At the HSE level, orthorhombic ordered K$_{1.5}$Rb$_{0.5}$PdH$_2$ (Amm2) (remark: doubtful: it includes the strain energy of another functional's geometry) shows a mixing energy relative to Rb$_2$PdH$_2$ and K$_2$PdH$_2$ in the I4/mmm structure of 3.705 meV atom⁻¹.